When an O vacancy filled by one H in amorphous In-Ga-Zn oxide, In:Ga:Zn atomic ratio 1:2:1 (Ga-bound H in charge state 0, bond length 1.58 Å, min. H···O separation 2.69 Å) is calculated with DFT (r2SCAN) (remark: a learned potential made the glass), the Bader charge of H is -0.44 e.